According to PBEsol, BaCsAs (P-62m) has a ρ_calc of 5.030 g cm⁻³, a mean NN distance of 3.443 Å, a cell parameter a of 8.908 Å, a lattice parameter c of 4.974 Å and an average Cs-site bond length (12 nearest neighbors) of 3.768 Å.
According to r2SCAN+D3(BJ), C5H4N2Se2 (P21/m) has a ρ_calc of 2.709 g cm⁻³, a mean NN distance of 1.259 Å, a cell parameter a of 6.808 Å, a b-axis length of 5.627 Å, a lattice parameter c of 8.200 Å and an interaxial angle β in the conventional cell of 102.7 degrees.
According to r2SCAN+D3(BJ), TiWTaS6 (Cm) has a ρ_calc of 5.947 g cm⁻³, a mean NN distance of 2.427 Å, a cell parameter a of 12.27 Å, a b-axis length of 3.264 Å, a lattice parameter c of 9.698 Å and an interaxial angle β in the conventional cell of 119.5 degrees.
According to HSE06, Ca2SrTe3 (C2/c) has a ρ_calc of 4.457 g cm⁻³, a mean NN distance of 3.204 Å, a cell parameter a of 7.948 Å, a b-axis length of 13.78 Å, a lattice parameter c of 7.945 Å and an interaxial angle β in the conventional cell of 109.4 degrees.
At the PBEsol level, MgSn2PbTe4 (P2/m) shows a ρ_calc of 6.655 g cm⁻³, a mean NN distance of 3.082 Å, a cell parameter a of 7.623 Å, a b-axis length of 4.428 Å, a lattice parameter c of 7.680 Å and an interaxial angle β in the conventional cell of 109.5 degrees.
According to r2SCAN, PbCd2SnSe4 (Pmm2) has a ρ_calc of 6.972 g cm⁻³ and a mean NN distance of 2.858 Å.
At the r2SCAN level, Al3Zn4Rh4Ir4Ge (P-42m) shows a ρ_calc of 12.38 g cm⁻³, a mean NN distance of 2.570 Å, a cell parameter a of 5.982 Å, a lattice parameter c of 5.979 Å and an average Ge-site bond length (14 nearest neighbors) of 2.750 Å.
At the r2SCAN level, Pd4CuAu (C2/m) shows a ρ_calc of 12.74 g cm⁻³, a mean NN distance of 2.706 Å, a cell parameter a of 8.751 Å, a b-axis length of 3.938 Å, a lattice parameter c of 5.496 Å and an interaxial angle β in the conventional cell of 109.3 degrees.
According to r2SCAN, Zn2Mo (Cmcm) has a ρ_calc of 8.628 g cm⁻³, a mean NN distance of 2.581 Å, a cell parameter a of 9.638 Å, a b-axis length of 4.328 Å, a lattice parameter c of 4.184 Å and an average Zn-site bond length (12 nearest neighbors) of 2.761 Å.
According to PBEsol, Zr2HfBiN4 (P2/m) has a ρ_calc of 10.08 g cm⁻³, a mean NN distance of 2.283 Å, a cell parameter a of 5.684 Å, a b-axis length of 3.259 Å, a lattice parameter c of 5.891 Å and an interaxial angle β in the conventional cell of 109.1 degrees.
At the rev-vdW-DF2 level, NbSnVS6 (Cm) shows a ρ_calc of 4.116 g cm⁻³, a mean NN distance of 2.426 Å, a cell parameter a of 17.79 Å, a b-axis length of 3.379 Å, a lattice parameter c of 6.541 Å and an interaxial angle β in the conventional cell of 111.0 degrees.
At the PBEsol level, Ag4Hg2Si2SeSTe6 (P1) shows a ρ_calc of 6.401 g cm⁻³, a mean NN distance of 2.491 Å, a cell parameter a of 7.435 Å, a b-axis length of 7.453 Å, a lattice parameter c of 8.684 Å and an average Hg-site bond length (4 nearest neighbors) of 2.805 Å.
At the r2SCAN level, Al5Cu4Ta (P4/mmm) shows a ρ_calc of 6.967 g cm⁻³, a mean NN distance of 2.583 Å, a cell parameter a of 2.895 Å, a lattice parameter c of 16.21 Å and an average Cu-site bond length (8 nearest neighbors) of 2.556 Å.
According to r2SCAN, HfBi2SnO6 (R3) has a ρ_calc of 8.963 g cm⁻³, a mean NN distance of 2.172 Å, a cell parameter a of 6.028 Å, a lattice parameter c of 14.33 Å and an average Sn-site bond length (6 nearest neighbors) of 2.447 Å.
At the HSE06+D3 level, C2HgN2O2 (C2/m) shows a ρ_calc of 4.360 g cm⁻³, a mean NN distance of 1.348 Å, a cell parameter a of 10.56 Å, a b-axis length of 3.578 Å, a lattice parameter c of 5.790 Å and an interaxial angle β in the conventional cell of 97.59 degrees.
At the HSE06 level, MgZn3Se4 (Pm) shows a ρ_calc of 4.644 g cm⁻³ and a mean NN distance of 2.478 Å.
According to PBEsol, Ni7Pt2 (P-31m) has a ρ_calc of 12.71 g cm⁻³, a mean NN distance of 2.466 Å, a cell parameter a of 4.434 Å, a lattice parameter c of 6.149 Å and an average Pt-site bond length (12 nearest neighbors) of 2.571 Å.
According to PBEsol, GaCoSm (P4/nmm) has a ρ_calc of 8.099 g cm⁻³, a mean NN distance of 2.582 Å, a cell parameter a of 4.128 Å, a lattice parameter c of 6.716 Å and an average Ga-site bond length (4 nearest neighbors) of 2.390 Å.
At the PBEsol level, CoNi2PdGe4 (Pm) shows a ρ_calc of 8.700 g cm⁻³, a mean NN distance of 2.349 Å, a cell parameter a of 5.397 Å, a b-axis length of 3.424 Å, a lattice parameter c of 5.922 Å and an interaxial angle β in the conventional cell of 90.43 degrees.
At the PBEsol level, ordered Ba0.5Sr0.5ZrO3 (P4/mmm) shows a ρ_calc of 5.814 g cm⁻³ and a mean NN distance of 2.250 Å.
At the r2SCAN level, RuFeHfSr3O9 (P3m1) shows a ρ_calc of 6.770 g cm⁻³.
According to r2SCAN, Pd2CoMgB (P4/mmm) has a ρ_calc of 7.777 g cm⁻³, a mean NN distance of 2.154 Å, a cell parameter a of 4.148 Å, a lattice parameter c of 3.808 Å and an average Pd-site bond length (2 nearest neighbors) of 2.074 Å.
At the r2SCAN level, Zr2ZnC (P63/mmc) shows a ρ_calc of 6.311 g cm⁻³, a mean NN distance of 2.477 Å, a cell parameter a of 3.314 Å, a lattice parameter c of 14.38 Å and an average Zn-site bond length (12 nearest neighbors) of 3.159 Å.
At the r2SCAN level, NbHf3O8 (P-4m2) shows a ρ_calc of 9.656 g cm⁻³, a mean NN distance of 2.046 Å, a cell parameter a of 3.558 Å, a lattice parameter c of 10.28 Å and an average Nb-site bond length (4 nearest neighbors) of 2.034 Å.